Computed values

| Crystal | Space group | Case | Theory | Remark | Result |
|---|---|---|---|---|---|
| AlN(0001), with three F for every four top Al atoms, after replacing 6.0 N per nm² by 3 F each | - | reaction N(surface) + 3 HF(g) → 3 F(surface) + NH3(g), cell area 1.00 nm² | RPA@PBEsol//r²SCAN+rVV10 | not checked against measurements; a rebuilt layer, which a real surface needn't reach; the polar slab has an unscreened field | mean reaction energy (from zero up to this coverage) -4.09 eV |
| thermal ALD of Mo on Mo(110) from Mo(C6H6)2, then (CH3)3CNH2 | - | doses: 10 Pa for 2 s then 100 Pa for 10 s, with 5 s purges | a mean-field microkinetic model on RPBE//rev-vdW-DF2 (worse than guessing on published processes) | this model missed its lab check; the model has no sink for the precursor's carbon, so any that stays limits growth; no growth of Mo, with solid Mo2C favoured; that may be false, as this functional puts deposition too far uphill; not yet steady | net Mo growth per cycle (200 °C) 0.00 atoms/nm² |
| the reaction Si3H8* → SiH3SiH2SiH2* + H* on Ni-terminated δ-Ni2Si(100) (axes b < a < c) precovered with 2.9 CH2CHCH2 per nm² | - | 1.05 nm² cell | optB88-vdW//rev-vdW-DF2 | the same calculation in rev-vdW-DF2 missed its lab check on clean surfaces' barriers; the layer rearranges into a higher form than its reference, and a lower one may exist; an adsorbate has partly split | reverse activation barrier from the separately adsorbed products 0.44 eV |
| bare RuO2(110) | - | ordered monolayer of the thiol C18H38S (R-SH → RS* + H*, R = octadecyl, H* on a surface anion), 3.4 molecules per nm², 2 per cell | optB88-vdW on rev-vdW-DF2 geometries | this kind of calculation missed its lab check; r2SCAN+rVV10's magnetism here may be an artefact; such changes were mostly too negative; noisy by about 0.05 eV; without spin, though the layer may be magnetic | change in work function on coating -0.93 eV |
| vitreous ZrSiO4 | - | one Ar atom | r²SCAN on r²SCAN+rVV10 geometries | not checked against measurements; a learned potential made the glass | barrier to permeation (highest point of the easiest path through the glass, relative to the free gas, median over 5 cells) 2.86 eV; barrier to diffusion (highest point of the easiest path through the glass, relative to the lowest site, median over 5 cells) 2.31 eV |
| TiI4 on the Si-terminated TiSi2(111) slab (Strukturbericht C54, initial H adatom density 17.6 per nm²) | - | A = 1.36 nm² | RPBE//rev-vdW-DF2 | the same calculation in rev-vdW-DF2 missed its lab check on clean surfaces; the surface itself rearranges; it may split as it lands; the layer has a lower arrangement that the search missed; the search may have missed a lower arrangement of the layer; may include a further rebuilding of the surface | adsorption energy (negative if bound) 0.54 eV |
| CH3NH* dissociation to CH3N* + H* on the (110) face of Al-terminated D0₂₃ (ZrAl3-type) ZrAl3 | - | - | harmonic transition-state theory on RPBE//rev-vdW-DF2 | - | log10 of the forward rate constant in s⁻¹ (200 °C) -1.6; log10 of the forward rate constant in s⁻¹ (300 °C) 1.0; log10 of the forward rate constant in s⁻¹ (400 °C) 2.8; log10 of the backward rate constant in s⁻¹ (300 °C, per site at unit coverages) 3.7 |
| monoclinic HfO2 (-111) surface after fluorination (18.3 × 10¹⁴ F atoms/cm²) | - | C atom (bonded to 3 H and C; 1.4 Å above the adsorbate-free surface's top heavy atom) of intact adsorbed ZnEt2, adsorption density 0.76 nm⁻² | HSE06 ΔSCF on r²SCAN+rVV10 geometries | not checked against measurements; the surface is metastable, as it has a lower form; a bond of the surface opens | core-level C 1s binding-energy shift (relative to C bonded to 3 H and C in gaseous ZnEt2) -0.09 eV |
| second transition state in the aqueous cleavage of the Si-N bond of Si(NH2)(OH)2-NH2 (a cluster model of silicon nitride) by F⁻ with NH4⁺ | - | 3 further explicit waters, etchant at 1 mol/L, its parts already together, associative path; at this point: H transfer | B3LYP-D4/C-PCM | - | Si-N distance (bond to the leaving group) 1.810 Å; magnitude of the imaginary frequency 1089 cm-1 |
| aluminium arsenide | F-43m, #216 | As on the Al sublattice at the As-terminated core of the 60° perfect dislocation, Burgers vector 1/2⟨110⟩, line along ⟨110⟩, glide plane (111), core structure: glide set, with a 5/7 ring and a single period, one defect per 16.1 Å of line | DFT-r2SCAN | not checked against measurements; includes the potential of a charged line, which depends on the cell | transition level above the bulk valence band (+2/0, at the core) 0.80 eV |
| boron monoarsenide | F-43m, #216 | Be_i at the 90° B-core Shockley partial, Burgers vector 1/6⟨112⟩, line along ⟨110⟩, glide plane (111), core structure: glide set, with the double-period reconstruction, one defect per 13.5 Å of line | DFT-r2SCAN | this method missed its lab check in Si; the clean dislocation would itself be charged; includes the potential of a charged line, which depends on the cell | binding energy to the dislocation (positive if they attract, charge +2) 1.71 eV |
| transition state of the gas-phase abstraction Cu(hfac)(vtms) + OH → Cu(Si(CH2)(CH3)2(CHCH2))(hfac) + H2O | - | doublet path; hfac: hexafluoroacetylacetonate, vtms: vinyltrimethylsilane, SiC5H12 | ωB97X-D3(BJ) | - | magnitude of the imaginary frequency 1372 cm-1; Cu-O distance (additional bond between the two reactants) 1.95 Å; Cu-O Mayer bond order (additional bond between the two reactants) 0.65; total Hirshfeld charge on the first reactant's atoms 0.20 e; net spin population on the first reactant's atoms 0.86 |
| VN (100) surface, no adsorbates | - | removal of one surface atom as V(g), cell area 0.67 nm² | r²SCAN+rVV10 | not checked against measurements; an upper bound; its electronic state is in doubt | removal energy (at the easiest site found, with any ligands taken from the surface) 7.63 eV |
| near-surface diffusion of H away from the bulk in Si/Ti-terminated Ti5Si3(0001) | - | hydrogen at 2.1 atoms/nm², resurfacing from the most favorable site at most 2.15 Å deep to the most favorable surface site, quantum tunneling not included | BEEF-vdW + harmonic transition-state theory on rescaled rev-vdW-DF2 geometries and vibrations | not checked against measurements | log10 of the rate constant in s⁻¹ (200 °C) 12.6; log10 of the rate constant in s⁻¹ (300 °C) 12.7; log10 of the rate constant in s⁻¹ (400 °C) 12.8 |
| 4H-carborundum | P63mc, #186 | Ti_Si-P_C associate, 4H polytype, charge 0, spin 1/2, on the quasi-cubic site of C and the quasi-cubic site of Si, about Cs symmetry, nucleus: Ti with 4 C at 1.97 to 2.40 Å, 1 P at 2.36 Å and 1 Si at 2.63 Å, part of the defect and with the most spin | DD-PBE0 on HSE06 geometries | transition-metal guests' couplings missed their lab check; not fully relaxed; the orbital term is left out, and may be large | axial ⁴⁷Ti hyperfine coupling b (A∥ = a + 2b) 10.3 MHz |
| In2O3(111) (bixbyite, clean surface) | - | Hf atom (bonded to 4 N, and to O of the surface) of intact adsorbed Hf(NEtMe)4, adsorption density 0.56 nm⁻² | r²SCAN+rVV10 | - | shortest bond length Hf-N 2.01 Å; longest bond length Hf-N 2.21 Å; bond length Hf-O (to the surface) 2.19 Å; height above the adsorbate-free surface's top heavy atom 1.8 Å |
| uncoated rutile-phase GeO2(110) | - | ordered monolayer of the amine C8H19N (R-NH2 → RNH2*, R = octyl), 3.74 molecules/nm², 2 per cell | rev-vdW-DF2 | sensitive to the slab's thickness | number of gauche bonds in the tails 0 per cell; mean number of bonds to the surface 1 per molecule; mean bond length from the molecule's N to the surface's Ge 2.12 Å |
| dissociation of adsorbed CH2CNH into adsorbed CH2CN and H on the Hf/N-terminated HfN(100) surface | - | - | rev-vdW-DF2 | not checked against measurements | reaction energy (each species adsorbed separately) -0.46 eV |
| wurtzite gallium mononitride | - | Mg_Ga-Al_Ga associate, charge 0, spin 1/2, about C1 symmetry, nucleus: N with 3 Ga at 1.90 to 1.91 Å and 1 Mg at 2.04 Å, 3.34 Å from the atom with the most spin | DFT-HSE06 | may not be the lowest state of this charge; not fully relaxed; the cell is far too small for this state | isotropic ¹⁴N hyperfine coupling a 0.66 MHz; axial ¹⁴N hyperfine coupling b (A∥ = a + 2b) 1.69 MHz; quadrupole coupling eQVzz/h of ¹⁴N -1.89 MHz; field-gradient asymmetry η 0.14; net spin on the atom (in its Voronoi cell) 0.031 electrons; net s spin on the atom (in its PAW sphere) 0.001 electrons |
| one excess Ge atom in amorphous carbon hydrogenated to 36 at.% H | - | energetically preferred site of each cell, arithmetic mean over cells | HSE06 on r²SCAN geometries | not checked against measurements; the glass is a bond-switching model; charge or spin leaves the guest in some cells; inside a band | transition level above valence band (+1/0) -0.04 eV |
| ordered Ga0.125Al0.875N | Cm, #8 | Pt_i center, ordered phase of the alloy | r²SCAN with HSE06 band edges | a lower state may be missing; not converged with the cell's size | zero phonon line (electron capture at charge +1) 3.26 eV; relaxation energy (electron capture at charge +1) 1.04 eV; emission width at 300 K (electron capture at charge +1) 0.65 eV |
| polar o-ZrO2 co-doped with cation-site Sc (6.25%) and anion-site H (3.12%) | - | zero stress, single Zr30Sc2O62H2 SQS cell, homogeneous polarization switching with polar and spacer layers interchanged | r²SCAN+rVV10 | - | mean travel of the anions relative to the cations 0.567 Å; effective charge of an anion over its travel -1.94 e |
| Si–Sb bond breaking in the Sb-doped Si model cluster SiF3–SbH2 by OH⁻ in water | - | explicit solvation by 3 further H2O, 1 mol dm⁻³ etchant, by an associative mechanism | r²SCAN-D4/SMD//B3LYP-D4 | this method missed its lab check | Gibbs energy barrier at 25 °C (largest rise from the reactants or any minimum reached first) 33.8 kJ/mol; log10 of the Eyring rate per bond in s⁻¹ (25 °C, 1 mol/L of etchant) 6.9 |
| interstitial O atom close to the interface between SiO2 and 4H-SiC(11-20) | - | 0.4 Å past interface 2 into the amorphous SiO2, for q = 0 bound to 1 C + 2 Si, for q = -2 bound to 2 Si | DFT-HSE06 | one site in one model; shallow levels aren't counted; its rebonding leaves an atom further out short of a bond; its depth differs with its charge | stable charge with the Fermi level at the VBM of 4H-SiC 0.00 e; stable charge with the Fermi level at the CBM of 4H-SiC -2 e |
| amorphous phase of In-Ga-Zn-O with 1:1:2 cation stoichiometry | - | Zn atom (bonded to 3 O; 3.65 Å from the defect) at interstitial H (charge +1; as a hydroxyl; nearest metals Zn at 2.4 Å, Zn at 2.6 Å, Ga at 2.6 Å, In at 2.8 Å and Ga at 2.8 Å) | HSE06 on r²SCAN geometries | such values missed their lab check; a learned potential made the glass | quadrupole coupling C_Q of ⁶⁷Zn 53.8 MHz |
| zinc-blende ZnS | F-43m | Ag on Zn's site next to Al on Zn's site, in its lowest form at each charge | DD-r²SCAN | not checked against measurements | relaxation volume (charge 0) 7.6 Å³; slope of the formation energy with tensile biaxial strain in the (001) plane (charge 0, minimum over orientations) -34 meV/%; slope of the formation energy with tensile biaxial strain in the (001) plane (charge 0, maximum over orientations) -28 meV/%; slope of the formation energy with tensile strain under uniaxial stress along [110] (charge 0, minimum over orientations) -19 meV/%; slope of the formation energy with tensile strain under uniaxial stress along [110] (charge 0, maximum over orientations) -13 meV/% |
| alpha-quartz silicon(IV) oxide | P3221, #154 | Sn_Si-Al_Si associate, net spin moment: 2 μB for charge +1, 1 μB for charge 0, metastable defect configuration for charge 0 | DD-r²SCAN | such values missed their lab check | vertical emission energy if radiative (electron capture at charge +1) 6.89 eV; vertical photoionization energy (electron release from charge 0) 10.21 eV; vertical emission energy if radiative (hole capture at charge 0) 0.37 eV; vertical photoionization energy (hole release from charge +1) 3.69 eV |
| ordered Hf0.5Zr0.5O2 | Pc, #7 | Ta_Hf-Mg_Hf associate, polar orthorhombic phase, Hf and Zr in alternate (001) planes, charge -2, spin 1/2, about C1 symmetry, nucleus: O with 2 Zr at 2.11 to 2.18 Å, 1 Mg at 2.14 Å and 1 Ta at 2.19 Å, 2.19 Å from the atom with the most spin | DFT-HSE06 | - | principal ¹⁷O hyperfine value (smallest in size) 3.76 MHz; principal ¹⁷O hyperfine value (middle in size) 5.30 MHz; principal ¹⁷O hyperfine value (largest in size) -7.48 MHz; core-polarization part of the isotropic ¹⁷O hyperfine coupling 1.74 MHz |
| a single Cu adatom at a B step (with a triangular microfacet) of Mg(0001) | - | - | r²SCAN+rVV10 | the adatom is metastable, as it's lower once it enters or rearranges the surface | distance to the nearest Mg atom (at the step's foot) 2.47 Å; magnitude of its Hirshfeld spin moment (at the step's foot) 0.00 μB |
| reaction Ir(MeCp)(chd)* → Ir(cyclo[CH2CHCHCHCHCH])(MeCp)* + H* on Ir(211) precovered with 1.6 (MeCp) per nm² | - | 1.82 nm² cell, chd: 1,3-cyclohexadiene | RPBE//rev-vdW-DF2 | an adsorbate's ring lies on the surface, and has nearly left its metal; the reactant is unbound in this method, so this means little | activation barrier from the adsorbed reactant 1.15 eV |
| Si(100)-(2×1) surface with all dimers doubly occupied by Br (one per dimer atom) | - | one impact of a neutral 25 eV Cl atom, θ_i = 0°, b = 0.93 Å from Br at +2.1 Å and 0.70 Å from Si at 0 Å relative to the top, T_slab = 0 K, depth positive below the host's top atom and negative above | r²SCAN molecular dynamics | one trajectory, not a mean | kinetic energy of the slab (at 0.8 fs) 0.00 eV; kinetic energy of the slab (at 6.1 fs) 0.00 eV; kinetic energy of the slab (at 11.5 fs) 0.00 eV; kinetic energy of the slab (at 16.9 fs) 0.01 eV; kinetic energy of the slab (at 22.7 fs) 0.63 eV; kinetic energy of the slab (at 25.8 fs) 3.33 eV |
| tetragonal SrTiO3 | I4/mcm | Ir on Ti's site, net spin 3 μB at charge +2 and 2 μB at charge +1 | DFT-r2SCAN | depends on the cell's size; may include a distortion of the host itself; such energies were too low in their lab check | vertical emission energy if radiative (electron capture at charge +2) 0.68 eV; vertical photoionization energy (electron release from charge +1) 2.17 eV; vertical emission energy if radiative (hole capture at charge +1) 0.13 eV; vertical photoionization energy (hole release from charge +2) 1.62 eV |